First-principles data

## α-cristobalite SiO2(101) with a single-silanol density of 4.9 nm⁻², band of the bend of OH bonded to Si (mixed with the Si-O stretch of OH bonded to Si; the lower in wavenumber of 2 such; one mode per cell) at the reacting site before the step O-HfCl3* + iPrOH → O-HfCl2(OiPr)* + HCl (earlier: HfCl4 binds at O-H and loses Cl as HCl), in-plane cell area of 1.6 nm²
r²SCAN+rVV10 results
remark: not checked against measurements
infrared intensity I⊥ (per cell, field perpendicular to the surface plane): 98 km/mol

## (001) face of silicon (2×1 structure, rest of the surface covered with H), band of the Si-Cl stretch of Cl bonded to Si (mixed with the motion of the slab's own bonds; rock of SiH3 bonded to Si; one mode per cell) at the reacting site after the step SiH3Cl(g) → SiH3* + Cl* (at the two atoms of one dimer (bare Si and bare Si)), in-plane cell area of 2.4 nm²
PBEsol results
remark: not checked against measurements; the product may have lower forms; rough, from few k-points
in-plane IR intensity per cell (x + y): 2.4 km/mol

## hydroxylated (-111) face of monoclinic-phase HfO2 with singly coordinated OH at 2.3 nm⁻² and bridging OH at 2.3 nm⁻², band of the rock of CH3 bonded to Al and Hf (mixed with the rock of CH3 bonded to Al; 2 modes per cell) at the reacting site after the step O-H* + AlMe3 → O-AlMe2* + CH4, in-plane cell area of 1.3 nm²
r²SCAN+rVV10 results
remark: not checked against measurements; the product may have lower forms
infrared intensity I⊥ (per cell, field perpendicular to the surface plane): 4.6 km/mol